Computed values

With r²SCAN, we obtain for interstitial H in D023-ZrGa3 (I4/mmm) a H–host binding energy for a single guest atom of -0.70 eV, an effective volume of one added hydrogen atom of 3.4 Å^3 and a Δμ_tot of the cell upon incorporation of a single H atom of 0.00 μ_B. Calculations on the H interstitial in trigonal MnV2 (#164) with r²SCAN (remark: in a cell of 18 atoms) yield a H–host binding energy for a single guest atom of 0.17 eV and an effective volume of one added hydrogen atom of 5.7 Å^3. With r²SCAN, we obtain for interstitial H in Pt3Cu4Be16Ge (I-42m) a H–host binding energy for a single guest atom of -1.28 eV, an effective volume of one added hydrogen atom of 4.4 Å^3 and a Δμ_tot of the cell upon incorporation of a single H atom of 0.00 μ_B. With r²SCAN, we obtain for the H interstitial in monoclinic PdNiY3 (#10) a H–host binding energy for a single guest atom of 1.02 eV, an effective volume of one added hydrogen atom of 1.2 Å^3 and a Δμ_tot of the cell upon incorporation of a single H atom of -0.36 μ_B. With r²SCAN, we obtain for the H interstitial in monoclinic SnGa2MgN4 (#7) a H–host binding energy for a single guest atom of -1.73 eV, an effective volume of one added hydrogen atom of 7.6 Å^3 and a Δμ_tot of the cell upon incorporation of a single H atom of 0.96 μ_B. Calculations on the H interstitial in orthorhombic Al2VTaB8 (#51) with r²SCAN (remark: in a cell of 24 atoms) yield a H–host binding energy for a single guest atom of -1.98 eV and an effective volume of one added hydrogen atom of 2.9 Å^3. Calculations on the H interstitial in rhombohedral TaTiC2 (#166) with r²SCAN yield a H–host binding energy for a single guest atom of -1.39 eV, an effective volume of one added hydrogen atom of 2.7 Å^3 and a Δμ_tot of the cell upon incorporation of a single H atom of 0.00 μ_B. With r²SCAN, we obtain for the H interstitial in orthorhombic MoSi2 (#62) a H–host binding energy for a single guest atom of -0.83 eV, an effective volume of one added hydrogen atom of 2.8 Å^3 and a Δμ_tot of the cell upon incorporation of a single H atom of 0.00 μ_B.